First-principles data

Compound  Space group  Case  Method  Remark  Result
β-gallium oxide  C2/m, #12  C on the O site (C_O), on the O site with 3 Ga neighbours at a mean 1.87 Å, net spin 1 μB at charge +1 and 0 μB at charge 0  DD-r²SCAN  one charge is never the lowest (negative U); such barriers missed their lab check, and real ones can be far lower  classical capture barrier from the configuration-coordinate curves (electron capture at charge +1) 0.22 eV; Marcus capture barrier (electron capture at charge +1) 0.30 eV
reaction MoO2Cl2(g) + 2/9 (CH3)3CNH2(g) → Mo(s) + 8/9 CO2(g) + 1/9 N2(g) + 2 HCl(g) + 2/9 H2O(g)  -  -  ωB97M-V with measured sublimation enthalpies  this method missed its lab check  reaction enthalpy at 298 K -0.01 eV
slab model of the orthorhombic Pca21 ZrO2 (111) surface (free-standing, 5 cation layers)  -  polar axis c, with 4 × (O replaced by 2 F) on each face per 46 Å² cell  r²SCAN on r²SCAN+rVV10 geometries  not checked against measurements  energy of the crystal that it was cut from relative to the bulk monoclinic (P21/c) phase 50.0 meV per cation; vacuum level at the polarization's positive face minus that at its negative face -0.69 eV
Rb + Bi system (two neutral atoms in free space)  -  lowest electronic state found, head-on collision, by centre-of-mass energy  scalar-relativistic LDA  not checked against measurements  distance of closest approach (at 300 eV) 0.988 Å; distance of closest approach (at 1000 eV) 0.732 Å; distance of closest approach (at 3000 eV) 0.530 Å
sublimation 1/2 In2(C6H12NO)2(Me)4(s) → InC8H18NO(g) (C6H12NO has SMILES CC([O-])=NC(C)(C)C)  -  molecular crystal, space group P-1, hypothetical packing copied from the Al analogue  r²SCAN-D4//rev-vdW-DF2  the same calculation in rev-vdW-DF2 missed its lab check on differences between like compounds  static sublimation energy (no vibrations) 100.9 kJ/mol; sublimation enthalpy at 298 K 95.2 kJ/mol
reconstructed hydroxylated (0001) surface of hexagonal La2O3, carrying OH groups, following adsorption of 1.7 HF per nm²  -  1.20 nm² cell  r²SCAN+rVV10  a rebuilt layer, which a real surface needn't reach  mean Bader charge (added F bonded to 4 La, with at least one of those over 0.6 Å above it) -0.83 e; mean F-La bond length (added F bonded to 4 La, with at least one of those over 0.6 Å above it) 2.566 Å
clean W(100)  -  one impact of a neutral 8 eV He atom, incident along the normal, on a line that passes 1.18 Å from W at the top and 1.37 Å from W 1.5 Å below the top, slab at 0 K, depths below the host's highest atom, negative above it  r²SCAN molecular dynamics  one trajectory, not a mean  gain in potential energy (at 100.5 fs) 0.74 eV
gas-phase dissociative ionization e⁻ + GaMe(NMe2) → Ga(NMe2)⁺ + CH3 + 2 e⁻  -  -  ωB97M-V//ωB97X-D3(BJ)  not checked against measurements  thermochemical threshold energy at 0 K 8.43 eV
amorphous phase of In-Ga-Zn-O with 5:1:3 cation stoichiometry  -  O atom (bonded to 3 In; 2.92 Å from the defect) at an O vacancy holding one H (charge -1; as H on metal; the missing O was bonded to 3 In and 1 Zn; nearest metals In at 1.7 Å, Zn at 2.1 Å, In at 2.5 Å, In at 2.6 Å and In at 3.4 Å)  DFT-r2SCAN  such values missed their lab check; a learned potential made the glass; it may ionize in a larger cell; metals trap two of the electrons, and in HSE06 such forms are almost never as stable as charge +1  quadrupole coupling C_Q of ¹⁷O 4.64 MHz; field-gradient asymmetry η 0.66
α-cristobalite SiO2(101) with 4.9 Si-CH3 per nm²  -  etch step (*O)3Si(CH3) + HF(g) → (*O)3SiF + CH4(g) (HF replacing CH3), 1.63 nm² cell  transition-state theory on rev-vdW-DF2//r²SCAN+rVV10  r2SCAN+rVV10 missed its lab check on barriers  log10 of the rate of crossing the barrier in s⁻¹ (from the gas at 1 Torr, per free site, 25 °C) -22.4; log10 of the rate of crossing the barrier in s⁻¹ (from the gas at 1 Torr, per free site, 250 °C) -11.8; log10 of the rate of crossing the barrier in s⁻¹ (from the gas at 1 Torr, per free site, 600 °C) -6.0; log10 of the rate constant of crossing the barrier in s⁻¹ (from the adsorbed state, 25 °C) -19.4; log10 of the rate constant of crossing the barrier in s⁻¹ (from the adsorbed state, 250 °C) -6.0; log10 of the rate constant of crossing the barrier in s⁻¹ (from the adsorbed state, 600 °C) 1.1
interstitial C atom at the TiN(111)/Al3Sc(111) coincidence interface with Ti termination on the TiN side  -  one solute atom per 0.87 nm², matched at 1:4 surface cells, rotated by 0°, TiN strained by -3.4% and -3.4%  RPBE  not checked against measurements; an idealized interface, with no sites tried inside the TiN  segregation energy from an interstitial site in bulk Al3Sc (negative if bound) (most stable site) -0.62 eV
La on Ta's site in amorphous Ta4N5  -  mean over sites  DFT-r2SCAN  not checked against measurements; a learned potential made the glass; sites were chosen for an easy hop of the host's atom  barrier to hop into a neighbouring Ta vacancy 1.19 eV
bilayer of a-HfO2 on top of a-In2O3  -  mean line of the regular O atoms inside the amorphous In2O3 in a stack  PBEsol ΔSCF on HSE06 geometries  one small model of the interface  core-level O 1s binding energy (from the valence band maximum of amorphous In2O3, calibrated to one measured line) 528.51 eV
3C polytype of SiC (F-43m) with aluminum substituting for 3.12% of the carbon at a dopant density of 1.5×10²¹ cm⁻³  -  periodic array of neutral dopants, at the undoped r2SCAN lattice, no spin-orbit coupling  TASK on r²SCAN geometries  not checked against measurements  shift of the conduction band edge on doping (aligned at the host's cores) 0.025 eV; spectral weight kept by the conduction band edge 95 %; share of the conduction band edge on Al 2.8 %; spin splitting of the conduction band edge (minority minus majority) 0.029 eV
GaAl7N8  Cm  Ru on Al's site, an ordered alloy, on the 4b site with 4 N neighbours at a mean 1.89 Å  DD-RSH-CAM  -  zero phonon line (hole capture at charge 0) 3.15 eV; relaxation energy (hole capture at charge 0) 0.79 eV; mean phonon energy (hole capture at charge 0) 82 meV; lower bound on the Huang Rhys factor (hole capture at charge 0) 9.6; classical barrier to nonradiative capture (hole capture at charge 0) 1.77 eV; emission peak if radiative (hole capture at charge 0) 2.36 eV
Cs + Bi system (two neutral atoms in free space)  -  lowest electronic state found, head-on collision, by centre-of-mass energy  scalar-relativistic ωB97M-V  not checked against measurements; lacks spin-orbit coupling, which matters here  distance of closest approach (at 1 eV) 2.537 Å; distance of closest approach (at 3 eV) 2.308 Å; distance of closest approach (at 10 eV) 2.008 Å; distance of closest approach (at 30 eV) 1.704 Å; distance of closest approach (at 100 eV) 1.360 Å
cubic boron arsenide  F-43m, #216  Ti at an interstitial site (Ti_i), with the pure elements as reservoirs  DFT-HSE06  a lower state may be missing; a hybrid suits this metal reservoir poorly; not checked against measurements  formation energy with Fermi level in mid gap 3.52 eV; most stable charge with Fermi level in mid gap 1 e; formation energy with Fermi level at valence band top (charge +2) 2.35 eV; formation energy with Fermi level at valence band top (charge +1) 2.61 eV; formation energy with Fermi level at valence band top (charge 0) 3.91 eV; formation energy with Fermi level at valence band top (charge -1) 5.58 eV
amorphous oxide of Ga and Zn in the atomic ratio 1:2  -  O atom (bonded to 1 Ga and 3 Zn at 1.84 to 2.14 Å), defect-free, quenched sample 2  r²SCAN with semicore states  such values missed their lab check; a learned potential made the glass; the sign means little, as η is near 1  quadrupole coupling C_Q of ¹⁷O -3.37 MHz
amorphous InGaZnO4 of low density (4.75 g/cm³)  -  Zn atom (bonded to 4 O at 1.89 to 1.96 Å), defect-free, quenched sample 8  r²SCAN with semicore states  such values missed their lab check; a learned potential made the glass  quadrupole coupling C_Q of ⁶⁷Zn 14.2 MHz
the gas-phase dissociation NbCl4(SMe)⁺ → NbCl3(SMe)⁺ + Cl  -  -  ωB97M-V//ωB97X-D3(BJ)  not checked against measurements  dissociation energy at 0 K 1.62 eV
amorphous phase of In-Ga-Zn-O with 4:1:1 cation stoichiometry  -  O atom (bonded to 2 Ga and 1 Zn; 2.98 Å from the defect) at an O vacancy (charge 0; the missing O was bonded to 1 In and 2 Ga; nearest metals Ga at 1.4 Å, In at 1.9 Å, Ga at 2.0 Å, In at 3.5 Å and In at 3.6 Å)  DFT-r2SCAN  such values missed their lab check; a learned potential made the glass  quadrupole coupling C_Q of ¹⁷O 5.35 MHz; field-gradient asymmetry η 0.31
polar orthorhombic (Pca21) Hf0.5Zr0.5O2 with Y on 6.25% of the cation sites, Ga on 6.25% of the cation sites and compensating vacancies on 3.12% of the O sites  -  stress-free, one quasi-random Hf14Zr14Y2Ga2O62 cell  r²SCAN+rVV10  -  volume per cation site 33.73 Å³; mean polar displacement of the anions from their fluorite sites 0.247 Å
m-hafnium oxide  -  Cu on the Hf site (Cu_Hf)  DFT-HSE06  this method missed its lab check on levels  zero phonon line (electron capture at charge -1) 4.19 eV; relaxation energy (electron capture at charge -1) 1.11 eV; mean phonon energy (electron capture at charge -1) 58 meV; classical barrier to nonradiative capture (electron capture at charge -1) 2.15 eV; emission peak if radiative (electron capture at charge -1) 3.08 eV; emission width at 300 K (electron capture at charge -1) 0.66 eV
gaseous MoOF2  -  name: difluorooxomolybdenum  B2GP-PLYP-D3(BJ)//ωB97X-D3(BJ)  the singlet is spin-contaminated, so the true gap is probably about twice this  electronic energy of the singlet relative to the triplet 0.26 eV